1. wurtzite silicon carbide, neutral carbon monovacancy, C-rich regime: DFT (r2SCAN) defect formation energy 5.1 eV